Calculated properties

1. ordered AlP0.625Sb0.375 (Amm2): r²SCAN hole mass (harmonic mean over directions) 0.358 m_e, shear modulus (Hill average) 42.54 GPa, Young's modulus (Hill average) 107.2 GPa, Poisson's ratio (Hill average) 0.260, Vickers hardness (empirical estimate) 6.424 GPa
2. Ag3AsS4 (I-42m): r²SCAN (remark: doubtful) hole mass (harmonic mean over directions) 0.915 m_e
3. SiN2 (Pa-3), +1.2% biaxial strain in the (001) plane: GFN1-xTB (tight binding) (remark: doubtful) hole mass (harmonic mean over directions) 1.205 m_e
4. CaAg2SnTe4 (I-42m): mBJ hole mass (harmonic mean over directions) 0.557 m_e